## indium gallium phosphide (InGa2P3) (P3m1)
PET-OMAD-S (machine-learned potential) results
formation energy from the elements: -0.31 eV atom⁻¹

## NbSiC2 (P3m1)
PET-OMat-S (machine-learned potential) results
formation energy from the elements: 0.06 eV atom⁻¹

## Fe2Co3Ni3 intermetallic (P4mm)
DFT (LDA) results
remark: doubtful: it includes the strain energy of another functional's geometry
formation energy from the elements: -0.02 eV atom⁻¹

## yttrium titanium oxide (YTiO3) (R-3c)
vdW-DF2 results
remark: doubtful: it includes the strain energy of another functional's geometry
formation energy from the elements: -3.53 eV atom⁻¹

## ZnTeO4 (P2/c)
DFT-PBE results
formation energy from the elements: -1.09 eV atom⁻¹

## lead mercury hydride (Pb2HgH6) (I4/mmm)
DFT-r2SCAN results
formation energy from the elements: 0.50 eV atom⁻¹

## LiCNi3 (Pm-3m)
PET-OMat-S (machine-learned potential) results
formation energy from the elements: -0.10 eV atom⁻¹

## Ge4S2SeTe (C2/m)
DFT-r2SCAN results
formation energy from the elements: -0.08 eV atom⁻¹